DFT results

According to GGA-PBEsol, the (11-20) surface of SrAu2AgZn2 (space group P-3m1) (8.9 Å film) (remark: doubtful) has a density of electronic states g(E) within roughly 0.2 eV on either side of the Fermi level of 0.450 states/eV per atom. According to optB88-vdW, a magnesium-on-manganese substitution (MgMn) in Mn$_{2}$Al (space group I4/mmm) (substituted fraction x = 1/18) (remark: doubtful: the average over energy may be far from the value at the Fermi level itself, and can even change the other way) has a density of electronic states g(E) within roughly 0.4 eV on either side of the Fermi level of 0.884 states/eV per atom. According to r²SCAN, CdGe$_{2}$O$_{5}$(010) (space group P$\bar{1}$) (film thickness 9.9 Å) has a surface energy σ of 1.37 J m-2. At the optPBE-vdW level, Co$_{2}$PtNi$_{3}$(010) (space group Amm2) (film thickness 3.9 Å) shows a work function Φ of 4.93 eV.